Calculations on a free-standing 2D crystal of FeOCl with PBE+U (remark: not the ground state) yield a highest spin moment of any atom of 4.181 μB.